First-principles data

We ran HSE06 + SOC on Al0.5625Ga0.4375As0.1875P0.8125/In0.1875Al0.375Ga0.4375P on GaAs(001) and found that its conduction band offset E$_c$(In$_{0.1875}$Al$_{0.375}$Ga$_{0.4375}$P) − E$_c$(Al$_{0.5625}$Ga$_{0.4375}$As$_{0.1875}$P$_{0.8125}$) is 0.109 eV, its valence band offset E$_v$(Al$_{0.5625}$Ga$_{0.4375}$As$_{0.1875}$P$_{0.8125}$) − E$_v$(In$_{0.1875}$Al$_{0.375}$Ga$_{0.4375}$P) is 0.037 eV, its theoretical E$_g$(Al$_{0.5625}$Ga$_{0.4375}$As$_{0.1875}$P$_{0.8125}$) is 1.825 eV and its theoretical E$_g$(In$_{0.1875}$Al$_{0.375}$Ga$_{0.4375}$P) is 1.971 eV.